First-principles data

Q: What does HSE12 give for Li2PbSnS2Se2 [No. 5]?
A: The calculated widest gap near the Fermi level is 2.811 eV and the calculated gap between filled and empty levels is 2.811 eV.

Q: What does GGA-PBEsol give for CdHgSnSiP4 [Ama2]?
A: The energy of mixing from Hg2SnSiP4 and Cd2SnSiP4 in the Ama2 structure is 0.961 meV/atom.

Q: What does r²SCAN+D3(BJ) give for Hg6SSe5 [No. 5]?
A: The lattice constant a is 7.440 Å, the lattice constant b is 4.308 Å and the lattice constant c is 19.54 Å.

Q: What does PET-OMat-S (machine-learned potential) give for a Ba4Sr2Ca3(010) slab [No. 12] (4.7 Å thick film)?
A: The surface energy is 0.3 J/m².

Q: What does DFT-LDA give for the (11-20) surface of BaPdZnAl [R3m] (4.4 Å film) (remark: doubtful: it includes the strain energy of another functional's geometry)?
A: The surface energy is 1.0 J/m².

Q: What does r²SCAN give for a LaNiCu2(001) slab [No. 2] (6.0 Å thick film)?
A: The surface energy is 1.3 J/m².

Q: What does r²SCAN give for a (001) film of La3Ni3Ge2 (about 8 Å thick (on the ordered crystal's own axes))?
A: The work function is 3.1 eV.

Q: What does optPBE-vdW give for iron at the aluminum position (next to 3 C) in Al6C3N2 [No. 166] (substituted fraction x = 1/24) (remark: doubtful: the moment doesn't fit the electron count, so bands are partly filled on this k-mesh)?
A: The net spin moment of the cell is 3.888 μB and the largest spin moment on one atom is 2.819 μB.

Task: estimate the DSH result for Ge substituting for B (site 2 of 2) in Ca4LuB3O10 [Cm] (1 in 6) (remark: doubtful).
Answer: calculated widest gap near the Fermi level 3.599 eV

Task: estimate the GGA-PBEsol result for osmium at the iridium position in CaIrO4 [No. 14] (substituted fraction x = 1/4) (remark: doubtful: the cells may be in different spin or electronic states, so their differences needn't come from the stated change).
Answer: spin polarisation near the Fermi level 6.32 %, net spin moment of the cell 2.438 μB and largest spin moment on one atom 0.440 μB

Task: estimate the GGA-PBEsol result for the neutral potassium self-interstitial in RbKZnGe [No. 38] (supercell size: 32 atoms, reference: pure elements).
Answer: formation energy 1.4 eV

Task: estimate the HSE result for the neutral hydrogen interstitial in Ag3PO4 [No. 161] (simulation box of 32 atoms).
Answer: calculated widest gap near the Fermi level 1.477 eV and calculated gap between filled and empty levels 0.000 eV

Q: What does SG4 give for a (001) slab of Ir2RhAl8 (thickness: approx. 11 Å, indexing: ordered cell, substitution: Pt for outermost Al)?
A: The density of states within about 0.2 eV of the Fermi level is 0.529 states/eV per atom.

Task: estimate the r²SCAN+rVV10 result for a TaNiGe(001) slab [No. 62] (10.7 Å thick film).
Answer: surface energy 2.9 J/m²

Task: estimate the HSE result for Ti3Se5 [No. 2].
Answer: density of states within about 0.4 eV of the Fermi level 0.389 states/eV per atom

Q: What does r²SCAN+D3(BJ)-ATM give for a MoIr(101) slab [No. 123] (8.9 Å thick film)?
A: The work function is 5.0 eV.

Q: What does rVV10 give for a neutral Ni vacancy in NiN2S2 [C2/m] (35-atom cell, from the pure elements)?
A: The formation energy is 2.5 eV.

Task: estimate the optPBE-vdW result for the neutral helium interstitial in Zn3Ga3Al [No. 148] (supercell size: 28 atoms, reference: pure elements) (remark: doubtful: it includes the strain energy of another functional's geometry).
Answer: formation energy 2.2 eV

Task: estimate the HSE result for the neutral gallium vacancy in TlSe-type In0.5Ga0.5Se [No. 140] (supercell size: 32 atoms, reference: pure elements) (remark: doubtful: it includes the strain energy of another functional's geometry).
Answer: formation energy 3.8 eV

Task: estimate the r²SCAN result for the neutral oxygen vacancy in Mg2BiO4 [No. 141] (simulation box of 28 atoms).
Answer: density of states within about 0.4 eV of the Fermi level 0.195 states/eV per atom

Task: estimate the MACE-MPA-0 (machine-learned potential) result for TaNb11 [No. 71] (remark: doubtful: it relaxed to a cell whose proportions differ from the given one's by over 8%).
Answer: formation energy 0.0 eV per atom

Task: estimate the DFT-LDA result for Ca2CdBi2 [No. 36].
Answer: calculated band gap 0.0 eV

Q: What does PBEsol+DMFT give for SrLaVO4 [No. 63]?
A: The calculated band gap is 0.0 eV.

Task: estimate the r²SCAN result for KRb3Ge2I8 [Amm2] (remark: doubtful: the cell and its end members may not have kept one structure).
Answer: energy of mixing from Rb2GeI4 and K2GeI4 in the I4/mmm structure 0.556 meV/atom

Q: What does r²SCAN give for the (010) surface of MgCdTe2 [Cm] (4.6 Å film)?
A: The ionization energy is 5.9 eV.

Task: estimate the rVV10 result for indium at the chromium position in V2CrS6 [No. 2] (substituted fraction x = 1/4) (remark: doubtful).
Answer: lattice constant a 3.329 Å, lattice constant b 7.063 Å, lattice constant c 7.773 Å, mean distance from the doped site to its 6 nearest neighbours 2.595 Å and change in volume per atom 4.972 %

Q: What does BEEF-vdW give for the neutral magnesium vacancy (site 2 of 3) in CaMg5Sc4 [No. 123] (simulation box of 40 atoms)?
A: The density of states within about 0.4 eV of the Fermi level is 1.128 states/eV per atom.

Task: estimate the r²SCAN result for Ti5NbZn6 [Immm] (remark: doubtful).
Answer: magnetic moment 0.3 μB per atom

Q: What does r²SCAN give for TaCr3Al2C2 [No. 156]?
A: The lattice constant a is 2.904 Å and the lattice constant c is 12.94 Å.

Task: estimate the GGA-PBEsol result for neutral rhodium on the magnesium site in MgTiRh4Zn2 [No. 123] (supercell size: 32 atoms, reference: pure elements).
Answer: formation energy 1.7 eV

Q: What does HSE give for GaAl2N3 [No. 119]?
A: The volume is 11 Å³ per atom.

Q: What does HSE12s give for Hf3Cu2Al7 [No. 12]?
A: The density of states within about 0.4 eV of the Fermi level is 0.297 states/eV per atom.